formula; space group; system; experiment; method; remark; result
ordered Al0.75Ga0.25As; P3m1, trigonal; -; -; PBEsol; -; "lattice parameter along the a axis 4.001 angstrom; unit-cell parameter c 13.15 angstrom; ρ 4.101 g/cc; average nearest-neighbor distance 2.453 angstrom; avg. distance from Ga to its 4 NNs 2.456 angstrom"
β-Sn-type InSb (100); -; 5.8 Å slab; -; CHGNet 0.3.0 (machine-learned potential); -; γ_surf 0.10 J m-2
Al2GaP2As (11-20); P3m1, trigonal; 7.8 Å slab; -; HSE06@PBE; -; theoretical direct gap E_g,dir 2.230 eV
Cd2Zn3O5; Cm; -; Cd0.4Zn0.6O (alloy, wurtzite, P63mc): optical gap 2.95 eV (direct, electrodeposited polycrystalline film, optical transmission); PBE+D3(BJ); doubtful: the gap is so narrow that the bands may be crossed or inverted; theoretical energy gap 0.10 eV
SnSi2Ge3; Imm2; (010) surface, 12.0 Å film, hydrogen-capped; -; SCAN; -; theoretical energy gap 0.76 eV
BAs; P6_3/mmc, hexagonal; 2D sheet, 2 layers thick; -; vdW-DF-cx; -; EA 4.82 eV
KScHf2O6; Pmm2; -; -; PBE; -; E_form -3.12 eV/atom
MgZn2O3; Pmm2, orthorhombic; Y dopant on a Mg site, 1 of 8 replaced; -; PBE; doubtful: it includes the strain energy of another functional's geometry; energy of substitution -0.92 eV
Hf3ZrS8; P-3m1; neutral H interstitial, 36-atom cell; -; LDA; doubtful; "total spin magnetic moment of the cell 0.346 μ_B; largest atomic spin magnetic moment 0.054 μ_B"
Na6BiSbO8; P2, monoclinic; -; -; LAK; -; electron effective mass 0.47 mₑ
Nb2CN; P-3m1, trigonal; neutral N vacancy (site 2 of 2), 48-atom host supercell; -; PBE; -; D(E) averaged from about 0.4 eV below to about 0.4 eV above E_F 0.430 states/eV per atom
chalcopyrite CuGaSe2 (110); -; 7.9 Å slab; CuGaSe2 (I-42d): electron affinity 4 eV; LDA; -; EA 4.20 eV
2H-SiC; P63mc; (10-10) surface, 16.0 Å film, hydrogen-capped; bulk SiC (3C, F-43m): smallest direct gap 6.0 eV (298 K); HSE06; -; theoretical direct gap E_g,dir 3.914 eV
HfPt2S6; -; 2D sheet; -; PW91; -; ionization potential 6.18 eV
SrCa2F6; I4/mmm, tetragonal; In dopant on a Ca site, 10% In-doped; -; r2SCAN; -; "total spin magnetic moment of the cell 1 μ_B; largest atomic spin magnetic moment 0.288 μ_B"
beta-PbO; -; 2D sheet, number of layers: 1; -; r2SCAN; -; directionally averaged hole effective mass (harmonic mean) 1.468 mₑ